Calculated properties

GGA-PBEsol run on LiCu6Ge [P-6m2], on the lattice of PdCu6Ge finished: density of states N(E) averaged over approximately E_F ± 0.2 eV = 0.296 states/eV per atom
r²SCAN+rVV10 run on L12 FePd3 [Pm-3m], at 10 GPa finished: density of states N(E) averaged over approximately E_F ± 0.2 eV = 0.592 states/eV per atom, mean magnitude of the group velocity on the Fermi surface = 4.017 10⁵ m/s, degree of spin polarisation around E_F = -46.79 %, maximum spin magnetic moment on a single atom = 3.458 μ_B [experimental value: FePd3 (AuCu3 type, Pm-3m) at ambient pressure: ordered moment = 2.73 μB (for Fe, literature value, atomic order possibly incomplete)]